Calculated properties

| Formula | Symmetry | Functional | Result |
|---|---|---|---|
| intermetallic YNiAl3 | No. 62 | r²SCAN | imaginary part of the interband dielectric function at 0.5 eV 58; imaginary part of the interband dielectric function at 0.75 eV 41; imaginary part of the interband dielectric function at 1 eV 29; imaginary part of the interband dielectric function at 1.25 eV 25; imaginary part of the interband dielectric function at 1.5 eV 22; imaginary part of the interband dielectric function at 2 eV 18 |
| intermetallic La2Cu7Zn3 | No. 10 | r²SCAN | L* 81; CIELAB a* (+ red, − green) 8; color parameter b* 13; chroma in the CIE L*a*b* colour space 15 |
| Y3AuZn3 | Imm2 | r²SCAN | average partial charge on yttrium by Bader partitioning 1.55 e; average partial charge on gold by Bader partitioning -1.60 e; average partial charge on zinc by Bader partitioning -1.01 e |
| actinium neptunium plutonium nitride (Ac2NpPuN6) | No. 14 | r²SCAN | m_e* at 11° from the (100) plane normal 2.2 m_0; electron m* (∥ b) 4.0 m_0; electron effective mass m_e* at 11° from c 7.2 m_0 |